Calculated properties

r²SCAN run on orthorhombic HfSn2O6 in Pnnm, orthorhombic, V_O[0] finished: total magnetic moment difference (cell with one vacancy minus perfect cell) = 0.00 μB
r2SCAN+rVV10 run on rhombohedral Tl2Zr(BO3)2 in R-3m, rhombohedral finished: net magnetization = 0.00 μB/atom
HSE run on TlLa3O6 in Cmc21 finished: calculated smallest direct gap = 3.43 eV, calculated band gap in the presence of spin-orbit coupling = 3.30 eV, mass density = 7.19 g/cm³, formation energy with respect to competing phases = 3 meV per atom
r²SCAN run on Ni7B3 in P63mc finished: G = 74 GPa, Young's modulus = 202 GPa